rev-vdW-DF2 predicts that H2 K2 S1 Te1 (No. 8) (remark: doubtful: it includes the strain energy of another functional's geometry) has a KHTe–KHS mixing energy (P1 endmembers as reference) of 8.632 meV/atom.